[r²SCAN] AuAgY in P4/mmm, no. 123 (remark: metallic, and in good metals electrons carry most of the heat): ratio of bulk modulus to shear modulus = 2.67, speed of sound (longitudinal) = 3.70 km/s, transverse speed of sound = 1.85 km/s, average speed of sound = 2.08 km/s, Debye temperature = 224 K, minimum lattice thermal conductivity = 0.54 W m-1 K-1
[r²SCAN] MgNi2PdN in P4/mmm: color coordinate L* = 73, CIE 1976 a* coordinate = 4, CIE 1976 b* coordinate = 2, chroma in the CIE L*a*b* colour space = 4
[r2SCAN+U] NiAgFr2F6 in I4/mmm, no. 139: me* (∥ ab) = 0.86 m_e
[r2SCAN+rVV10] ReAgKCl6 in P-31c, no. 163: first-neighbor distance r(Re–Cl) = 2.36 Å, first-neighbor distance r(Ag–Cl) = 2.74 Å, first-neighbor distance r(K–Cl) = 3.06 Å